DFT results

compound  symmetry  case  theory  remark  result
BaNbO2N  P4mm  -  DFT (r2SCAN)  signs depend on the cell's orientation  ionic contribution to the Pockels coefficient r51 -15.9 pm/V; ionic contribution to the Pockels coefficient r13 -4.29 pm/V; ionic contribution to the Pockels coefficient r33 -3.07 pm/V
cubic ZIS  Fd-3m  -  DFT (r2SCAN)  -  hole polaron coupling constant α 1.8; Fröhlich coupling constant αe 0.56
CuGaTeSe  R3m  -  r2SCAN+rVV10  may be too low, without LO-TO splitting  phonon cutoff frequency 233 cm-1
BaSb  P-62m  -  r2SCAN+rVV10 and r2SCAN  -  electron polaron coupling constant α 0.771; binding energy of the electron polaron 12 meV; polaron mass for electrons 0.25 m₀; dimensionless Fröhlich hole–phonon coupling constant 1.02; E_bind of the hole polaron 16 meV; hole-polaron mass m_pol 0.77 m₀
Mg2SnS4  Pnma  holes  HSE06 with spin–orbit coupling  -  S at carrier concentration 1e+18 cm⁻³ and T = 900 K 775 uV/K; S at carrier concentration 1e+19 cm⁻³ and T = 900 K 576 uV/K; S at carrier concentration 1e+20 cm⁻³ and T = 900 K 379 uV/K; S at carrier concentration 1e+21 cm⁻³ and T = 900 K 188 uV/K
platinum disulfide (PtS2)  R-3m  -  r2SCAN with spin–orbit coupling  The undoped crystal's own electrons and holes change the coefficient by 10 μV/K or more up to 10¹⁸ per cm³ at 900 K, and the second set's often at heavier doping and lower temperature too. Those values hang on the gap, and on giving electrons and holes the same relaxation time. r2SCAN usually makes a gap too narrow. HSE06 gives these bands a gap of 1.77 eV  intrinsic conductivity per unit relaxation time (σ/τ) at T = 600 K 0.00030 ×10¹⁸ per Ω m s; intrinsic conductivity per unit relaxation time (σ/τ) at T = 900 K 0.026 ×10¹⁸ per Ω m s
Ba2Ni3F10  C2/m  at 300 kelvin  r2SCAN+U  -  median mean free path of heat-carrying phonons 12 nm; median velocity of the phonons responsible for heat conduction 2.3 km s⁻¹; median heat-carrier lifetime 5.0 ps
inverse spinel nickel ferrite  Imma  -  r2SCAN+U  -  V/N 10.4 Å³ per atom